DFT results

A C atom (in C2H5Cl3W; bonded to 3 H and C) of the adsorbed product of the step O-WCl4* + BEt3 → O-WEtCl3* + BEt2Cl (earlier: WCl5 binds at O-H and loses Cl as HCl) on α-cristobalite SiO2(101) with 4.9 single silanols per nm² (coverage 0.61 per nm²) was studied in PBEsol ΔSCF on r²SCAN+rVV10 geometries (remark: not checked against measurements; the product may have lower forms), where its core-level C 1s binding-energy shift (relative to C bonded to 3 H and C in gaseous BEt3) equals -0.16 eV. The Al–F complex (Al_Hf–F_O) in ferroelectric orthorhombic HfO2 (charge -1, spin 1/2, on the O site with 3 Hf at a mean 2.10 Å, about C1 symmetry, nucleus: Hf with 7 O at 2.06 to 2.27 Å, 3.46 Å from the atom with the most spin) was studied in HSE (remark: hardly checked against measurements for such a metal; this charge is never the stable one; the electron may be partly the host's own; the orbital term is left out, and may be large; the isotropic part lacks core polarization), where its ¹⁷⁷Hf A-tensor eigenvalue of smallest magnitude equals -5.80 MHz, its intermediate-magnitude principal value of the ¹⁷⁷Hf hyperfine tensor equals -10.7 MHz and its ¹⁷⁷Hf principal hyperfine coupling constant (largest in magnitude) equals -11.5 MHz.